* gas-phase reaction Co(CO)4 → Co(CO)3 + CO: a collision-limit estimate on r2SCAN-D4//PBE0-D3(BJ) with Lindemann falloff (remark: not checked against measurements) log₁₀ k_ub (s⁻¹), upper bound at T = 300 °C and p(N2) = 100 Pa 2.7
* hcp Ru (P63/mmc), (11-20) top surface, current in that plane and perpendicular to [0001], single crystal with fully diffuse surfaces: r2SCAN + a Boltzmann size-effect model electrical resistivity as a 5 nm thin film at 295 K 13.3 μΩ cm, electrical resistivity as a 10 nm thin film at 295 K 10.0 μΩ cm, electrical resistivity as a 20 nm thin film at 295 K 8.39 μΩ cm
* alpha-Ga2O3 (R-3c), Si on Ga's site, charge +1, no free-carrier scattering, 1e20 defects/cm³: PBEsol (partly with r2SCAN force constants) + T-matrix and Boltzmann transport (remark: the same calculation in r2SCAN missed its lab check on dopants that give free carriers; the defect's scattering is probably a little low) 300 K lattice thermal conductivity k_⊥c 14.3 W/m-K, κ_ph(300 K) along c 14.8 W/m-K
* zinc-blende gallium arsenide, vacancy-mediated silicon diffusion on the gallium sublattice, path: the lowest for long-range travel, charge -2: GGA-PBEsol (remark: the same calculation in r2SCAN missed its lab check) lowest eigenvalue of the saddle-point elastic dipole tensor relative to the orientation-averaged ground state (positive for lattice expansion) -3.8 eV, middle eigenvalue of ΔP = P_saddle − ⟨P_ground state⟩, with ⟨ ⟩ the average over orientations (positive for lattice expansion) -1.8 eV, max. principal value of the migration dipole tensor, transition state minus orientational average of the ground state (> 0 for expansion) 4.4 eV
* low-density a-InGaZnO4 (5.53 g/cm³) with interstitial H, sample-averaged: DD-PBE0 (remark: a learned potential made the glass; the activation energy is too high, to judge by measurements) long-range E_m from the lowest-energy site in the +1 charge state 1.42 eV
* Si(111):H (1 H per top Si), etch step (*Si)GeH(OH)2 → *Si(OH) + GeH(OH)(g) (GeH(OH) leaving), cell area 1.15 nm²: rev-vdW-DF2//r2SCAN+rVV10 (remark: r2SCAN+rVV10 missed its lab check on desorption) reaction energy to separated products 0.96 eV
* monoclinic (P21/c) HfO2 with Ba on 3.12% of the cation sites and compensating vacancies on 1.56% of the O sites, stress-free, one quasi-random Hf31BaO63 cell: HSE06 hybrid DFT (remark: not checked against measurements) computed bandgap (counting any defect levels) 5.67 eV
* Ti(NH)Cl3* → Ti(HCl)NCl2* on N/Ti-terminated TiN(100): harmonic transition-state theory on r2SCAN+rVV10//rev-vdW-DF2 (remark: the same calculation in rev-vdW-DF2 missed its lab check on barriers) log10(k_1/s⁻¹), forward step, T = 200 °C -13.8, log10(k_1/s⁻¹), forward step, T = 300 °C -8.9, log10(k_1/s⁻¹), forward step, T = 400 °C -5.4
* In-Zn-O in the amorphous phase (In:Zn at. ratio 1:3), H atom (neighbours Zn at 1.65 Å (which has 3 O); nearest O at 2.73 and 2.78 Å) at an O vacancy holding one H (charge 0; as H on metal; the missing O was bonded to 2 In and 2 Zn; nearest metals Zn at 2.0 Å, In at 2.1 Å, In at 2.4 Å, Zn at 3.0 Å and Zn at 3.1 Å): r2SCAN meta-GGA (remark: not checked against measurements; a learned potential made the glass; this form is never the stable one in HSE06) ¹H isotropic hyperfine coupling constant 111 MHz, ¹H hyperfine coupling tensor principal component (smallest in magnitude) 108 MHz, principal value of A(¹H) with the second-largest magnitude 108 MHz, ¹H A-tensor principal value (largest by absolute value) 117 MHz
* Ti-alloyed polar Pca2₁ Hf0.5Zr0.5O2 with Ti on 3.12% of cation sites, unstressed, disorder represented by a single Zr16Hf15TiO64 quasirandom cell: GGA-PBEsol (remark: not checked against measurements) Hill bulk modulus, B_H 205 GPa, Hill shear modulus, G_H 106 GPa
* polar orthorhombic (Pca21) ZrO2 with Al on 6.25% of the cation sites, Sc on 6.25% of the cation sites and compensating vacancies on 3.12% of the O sites, stress-free, one quasi-random Zr28Al2Sc2O62 cell, single domain, axis 1 the long one and 3 along the polarization as counted from fluorite: HSE06 hybrid DFT (remark: not checked against measurements; the polar phase is strongly distorted; a more distorted form of the stress-free polar phase is lower) C11 266 GPa, C22 374 GPa, C33 374 GPa, C23 123 GPa, C13 81 GPa, C12 109 GPa
* the gas-phase ligand exchange AlCl3 + SiH(CH3)3 → AlHCl2 + SiCl(CH3)3: r2SCAN-D4//ωB97X-D3(BJ) (remark: not checked against measurements) Δ_rH(298 K) 33.0 kJ mol⁻¹
* gaseous GeCl2I2⁻, doublet, anion of: dichlorodiiodogermane: ωB97X-D3(BJ) zero-point vibrational energy 0.092 eV, lowest vibrational frequency in the harmonic approximation 38 1/cm, ω_max (harmonic) 363 1/cm
* adsorbed H2 on Rh(111) (cyclopentadienyl precoverage 2.5 nm⁻²), supercell area of 1.57 nm²: rev-vdW-DF2 (remark: this method missed its lab check on clean surfaces; an adsorbed state may be short-lived; it may split as it lands; the clean surface's cell may differ in width) adsorption energy penalty vs. the clean surface (positive = weaker binding) 0.24 eV
* individual Ru atom on free-standing graphene with a pore-6 defect (six atoms of one ring removed), its 6 edge atoms each decorated with a single H: HSE06+rVV10 on r2SCAN+rVV10 geometries (remark: the same calculation in r2SCAN+rVV10 missed its lab check; a lower state that displaces an atom of the sheet isn't counted; a site away from the opening is lower) E_b at the lowest-energy site, relative to the free atom (positive = bound) 1.53 eV, energy change from an adatom on the pristine sheet to the most stable site -0.17 eV
* reactant complex of the gas-phase oxidative addition Ir(C2H4)Cp + CH3OH → IrH(C2H4)(CH3O)Cp, total electron spin 0: PW6B95-D3(BJ)//ωB97X-D3(BJ) (remark: not checked against measurements) ΔH(298 K) relative to separated reactants -64.6 kJ mol⁻¹
* In-Ga-O in the amorphous phase (In:Ga at. ratio 3:1), O atom (neighbours Ga at 1.91 Å (which has 4 O), In at 2.18 Å (5 O), In at 2.29 Å (6 O), In at 2.36 Å (6 O); 3.76 Å from the defect) at an O vacancy (charge +2; the missing O was bonded to 2 In and 2 Ga; nearest metals In at 2.2 Å, Ga at 2.4 Å, In at 2.5 Å, Ga at 2.6 Å and Ga at 3.4 Å): r2SCAN ΔSCF (remark: not checked against measurements; a learned potential made the glass; includes a lasting rearrangement of the glass; without the cell's charged background, about 0.2 eV higher per unit of positive charge) XPS chemical shift ΔE_b of the O 1s level relative to its mean in the defect-free film 0.59 eV
* hydroxylated m-ZrO2(-111) with 4.5 bridging OH/nm², reaction O-H* + RuCp2 → O-Ru(C5H5)* + CpH (RuCp2 = bis(cyclopentadienyl)ruthenium), surface cell area 1.33 nm², p = 10 Pa: transition-state theory on HSE06-D3(BJ)//r2SCAN+rVV10 (remark: r2SCAN+rVV10 missed its lab check on sticking probabilities; an upper limit) log10 of the net rate per site in s⁻¹ at 150 °C, ignoring competing reactions -15.0, log10 of the net rate per site in s⁻¹ at 250 °C, ignoring competing reactions -12.2, log10 of the net rate per site in s⁻¹ at 350 °C, ignoring competing reactions -10.3, log10 of the net rate per site in s⁻¹ at 450 °C, ignoring competing reactions -8.9
* [Cu(C2O4)2]3− in water, T-shaped, singlet, ligand bound by 3 carboxyl O; ligand, in any protonation state: oxalate: ωB97M-V/SMD//B3LYP-D4 with 12 explicit outer waters total IAO charge on the outer water molecules -0.66 e
* two-atom system of uncharged Ti and Tc in free space, head-on approach along the lowest potential curve found, at the stated c.m. energy: scalar-relativistic r2SCAN (remark: not checked against measurements; r2SCAN's free Ti atom has a configuration that isn't the lowest in CCSD(T); r2SCAN's free Tc atom has a configuration that isn't the lowest in CCSD(T)) r_min(E = 1 eV) 1.486 angstrom, r_min(E = 3 eV) 1.444 angstrom, r_min(E = 10 eV) 1.346 angstrom, r_min(E = 30 eV) 1.201 angstrom, r_min(E = 100 eV) 0.995 angstrom
* the gas-phase dissociative electron attachment e⁻ + Ta(OEt)4 → Ta(OEt)3⁻ + OEt: PBE0-D3(BJ)//ωB97X-D3(BJ) (remark: not checked against measurements; a structure keeps a stray imaginary mode) E_th (thermochemical, 0 K) 4.11 eV
* gas-phase H2O activation by Ru(C6H6) through oxidative addition to yield RuH(C6H6)(OH): ωB97X-D3(BJ) (ωB97X-V for some structures) S(products) − S(reactants) at 298 K and 1 bar -151.0 J/(mol K), ZPE correction to ΔH_rxn 7.2 kJ mol⁻¹
* Os substitutional at the Mo site of freestanding single-layer 2H-MoS2: rev-vdW-DF2 (remark: a lower bound, as the guest's own compounds aren't counted; not checked against measurements) defect formation energy in the neutral charge state, Mo-rich limit, hcp Os reference 3.32 eV, defect formation energy in the neutral charge state, S-rich limit, hcp Os reference 0.65 eV
* reaction H2* + I* → HI* + H* on Si-terminated hexagonal MoSi2(10-11): harmonic transition-state theory on RPBE//rev-vdW-DF2 (remark: the surface itself rearranges; DFT didn't follow the whole path) common logarithm of the rate constant of the forward reaction in s⁻¹ per site, at 200 °C and unit coverages -2.7, common logarithm of the rate constant of the forward reaction in s⁻¹ per site, at 300 °C and unit coverages -0.5, common logarithm of the rate constant of the forward reaction in s⁻¹ per site, at 400 °C and unit coverages 1.0
* aqueous cleavage of the In-O bond of In(OH)2(H2O)-OSn(OH)3 (a cluster model of an oxide of In, Ga, Zn or Sn, such as IGZO or ITO) by acid hydrolysis with H3O⁺, with 3 extra water molecules treated explicitly, 1 mol L⁻¹ etchant, via hydrolysis: ωB97M-V/SMD//B3LYP-D4 (remark: this method missed its lab check; the metal has fewer neighbors than in many solids, so may react far more easily than its film; the metal may hold too few waters; ωB97M-V's barriers on metals are below measured ones; forms with a further bridge, which can be much lower, were left out) Gibbs energy of activation at 25 °C taken as the largest increase from the reactants or any preceding minimum 51.9 kJ mol⁻¹, base-10 logarithm of the per-bond Eyring rate in s⁻¹ at 25 °C and an etchant concentration of 1 mol L⁻¹ 3.7
* LaAlO3 (amorphous), reaction La-O + HF → La-F + H-O of one molecule with one La-O bond, one reaction site selected for a low transition state, bond length 2.79 Å, 6 O on the attacked La, 4 La on the leaving O, angles to that bond at O of 87°, 127° and 130°: r2SCAN+rVV10 (remark: a learned potential made the glass; other bonds change too; the molecule falls apart with no barrier; the attacked bond doesn't fully break) zero-point contribution to the energy of reaction (referenced to the isolated molecule and pristine glass) 0.12 eV
* the aqueous cleavage of the Si-F bond of SiH3-F by water (helped by HF), 3 further explicit waters, etchant at 1 mol/L, associative path: PBE0-D3(BJ)/SMD//B3LYP-D4 (remark: this method missed its lab check; the change with temperature is unreliable) base-10 logarithm of the per-bond Eyring rate in s⁻¹ at 80 °C and an etchant concentration of 1 mol L⁻¹ 2.7
* product complex of the gas-phase reaction RuCp2 + SiCl(OSiH3)3 → RuCpCl + Si(OSiH3)3(cyclo[CHCHCHCHCH]), singlet; second reactant: a molecular model of a chloride; surface modeled: silica: ωB97X-D3(BJ) Mayer BO (Ru-H, longer additional reactant–reactant bond) 0.39, net Hirshfeld charge on the first reactant moiety 0.25 e
* α-alumina (R-3c), chlorine–hydrogen complex (Cl_O–H_i), charge +2, C1 symmetry, local vibrational mode: the 3rd highest of 3, a bend or wag of H across its bond to O: RPBE at r2SCAN's lattice ω_harm 964 1/cm
* the aqueous cleavage of the Ge-Sn bond of GeH3-SnH3 (a cluster model of GeSn) by OH⁻, 3 further explicit waters, etchant at 1 mol/L, direct path with no adduct: LC-ωPBE-D3(BJ)/SMD//B3LYP-D4 (remark: this method missed its lab check) relative Gibbs energy of the pre-reactive complex (25 °C, separated reactants as zero) 30.2 kJ mol⁻¹, Gibbs free energy change from the isolated reactants to the first transition state, where the germanium–oxygen bond forms and the germanium–tin bond breaks, at 25 °C 86.7 kJ mol⁻¹, intermediate free energy referenced to the free reactants (bond broken, entering group bonded to the centre, 25 °C) 75.7 kJ mol⁻¹, Gibbs free energy change from the isolated reactants to the second transition state (hydrogen transfer) at 25 °C 112.4 kJ mol⁻¹, ΔG_PC relative to isolated reactants (T = 25 °C) 44.5 kJ mol⁻¹
* interstitial Co in a-SiN:H with 20 at.% H, q = +3, ensemble mean over amorphous models, lowest-energy site in each: r2SCAN meta-GGA (remark: this method missed its lab check; the glass is a bond-switching model; charge or spin leaves the guest in some cells; an electronic state is unsure) NN distance around Co 1.85 angstrom
* amorphous multicomponent oxide with In, Ga and Zn cations in a mole ratio of 4:2:3, In atom (with a share of the trapped electrons; neighbours O at 2.10, 2.16, 2.20 and 2.56 Å; nearest metal In at 2.83 Å; 5.02 Å from the defect) at interstitial H (charge -1; as a hydroxyl; nearest metals Ga at 2.4 Å, Zn at 2.6 Å, Zn at 2.8 Å, In at 2.9 Å and Ga at 3.0 Å): HSE06 ΔSCF on r2SCAN geometries (remark: not checked against measurements; a learned potential made the glass; metals trap two of the electrons, and in HSE06 such forms are almost never as stable as charge +1; without the cell's charged background, about 0.2 eV higher per unit of positive charge) XPS chemical shift ΔE_b of the In 3d level relative to its mean in the defect-free film -0.23 eV